First-principles data

DFT (PBE) run on GeSiO4 [Cmmm] finished: lowest zone-center optical phonon frequency (negative if imaginary) = 184.9 cm⁻¹, average ε_∞ = 3.942
DFT (PBEsol) run on B2Al4PAs5 [No. 8] finished: formation energy = -0.16 eV/atom
DFT (PBEsol) run on Li2SrTaNbO7 [Cmcm] finished: volume per atom = 11.7 Å³/atom
rev-vdW-DF2 run on Co4B3 [No. 15], at 10 GPa (remark: doubtful: the average over energy may be far from the value at the Fermi level itself, and can even change the other way) finished: D(E) averaged from about 0.4 eV below to about 0.4 eV above E_F = 0.908 states/eV per atom
PET-OMAD-S (machine-learned potential) run on Li2PtIn [No. 216] finished: volume per atom = 15.6 Å³/atom
DFT (PBE) run on ZrTiGe4O12 [C2], +3.6% shear strain between [001] and [010] (remark: doubtful) finished: directional harmonic mean hole mass ⟨1/m_h*⟩⁻¹ = 2.617 m_0
DFT (PBE) run on TaNb3C4 [No. 65], +2% biaxial strain in the (001) plane finished: lattice parameter a = 6.463 Å, lattice constant b = 9.146 Å, lattice constant c = 3.133 Å, density = 9.104 g/cm3, average nearest-neighbor distance = 2.248 Å, shortest C–X distance (X in the first shell) = 2.239 Å
PET-MAD-S 1.6 (machine-learned potential) run on TeMoO6 [No. 65] finished: volume per atom = 14.7 Å³/atom